First-principles data

Crystal, Symmetry, Case, Theory, Remark, Result
CaAl2Se4, Cccm, "neutral Al interstitial, 28-atom cell", DFT (r2SCAN), doubtful, total magnetization of the cell 0.500 μ_B; highest spin magnetic moment among all atomic sites 0.174 μ_B
Li2MoOF5, Cm, "neutral F vacancy (site 2 of 3), 27-atom cell", DFT (PBEsol), -, total magnetization of the cell 4 μ_B
Mn3Fe6PdNi2, P4mm, "point defect Ge_{Ni} (next to 8 Fe and 4 Mn), 1 in 8", DFT (r2SCAN), doubtful, total magnetization of the cell 118.3 μ_B
GaAlBAs3, Cm, "point defect B_{i}^{0}, 36-atom cell", DFT (r2SCAN), doubtful, total magnetization of the cell 0.444 μ_B; highest spin magnetic moment among all atomic sites 0.029 μ_B
Y6PdNi, Pmc21, "Ti substituting for Y (site 2 of 4), 1 in 24", r2SCAN+rVV10, "doubtful: the moment doesn't fit the electron count, so bands are partly filled on this k-mesh", total magnetization of the cell 6.262 μ_B; highest spin magnetic moment among all atomic sites 1.330 μ_B
CaV2O5, P21/m, "point defect Bi_{Ca}, 1 in 4", rev-vdW-DF2, doubtful, total magnetization of the cell 0.032 μ_B; highest spin magnetic moment among all atomic sites 1.105 μ_B
SrInGeH, P3m1, "point defect V_{Sr}^{0}, 36-atom cell", HISS, doubtful, total magnetization of the cell 2 μ_B
Ga4NP2As, Pmm2, "point defect Si_{As}, 1 in 4", hybrid DFT (HSE06), doubtful, total magnetization of the cell 0.000 μ_B; highest spin magnetic moment among all atomic sites 0.000 μ_B
NaCl-type tin telluride, -, "point defect Rh_{Sn}, 1 in 16", DFT (PBEsol), doubtful, total magnetization of the cell 1.003 μ_B
ramsdellite-type titanium dioxide, -, "point defect Li_{Ti}, 1 in 8", optB88-vdW, -, total magnetization of the cell 3 μ_B; highest spin magnetic moment among all atomic sites 1.037 μ_B
α-strontium metasilicate, C2/c, "point defect K_{Sr} (site 2 of 2), 1 in 6", DFT (r2SCAN), -, total magnetization of the cell 1 μ_B; highest spin magnetic moment among all atomic sites 0.102 μ_B
3C-SiC, F-43m, "Cd substituting for Si, 1 in 27", PBEsol+D3(BJ), "doubtful: the moment doesn't fit the electron count, so bands are partly filled on this k-mesh", total magnetization of the cell 1.184 μ_B; highest spin magnetic moment among all atomic sites 0.076 μ_B